First-principles data

* Sc2SeSCl2 (Pmm2): LC-ωPBE (remark: doubtful: it includes the strain energy of another functional's geometry) ΔE_mix vs. Pmmn ScSCl and Pmmn ScSeCl 10.32 meV atom⁻¹